DFT results

Ag3Zn3Al in P63/m, neutral Al-on-Zn antisite, 28-atom cell | r²SCAN+SOC | density of states within about 0.4 eV of the Fermi energy 0.237 states/eV per atom